HSE06 gives C₁₁H₁₆Cl₃N₃OV in P2₁, #4 a calculated least direct gap of 4.17 eV.
r2SCAN gives TaRhGa in P-6m2 a formation energy of -0.54 eV/atom.
r2SCAN gives cubic ScB₁₂ an absorption of a small sphere in water (400 to 700 nm) of 10 μm²/μm³ and an absorption of a small sphere in water (700 to 1350 nm) of 16 μm²/μm³.
r2SCAN predicts that La2Au4GaSi3 in P-4m2 has a states at the Fermi level per eV per atom of its element (La 5d) of 0.54, a states at the Fermi level per eV per atom of its element (La 4f) of 0.11, a states at the Fermi level per eV per atom of its element (Au 5d) of 0.11, a states at the Fermi level per eV per atom of its element (Ga 4s) of 0.11, a states at the Fermi level per eV per atom of its element (Ga 4p) of 0.27 and a states at the Fermi level per eV per atom of its element (Si 3p) of 0.33.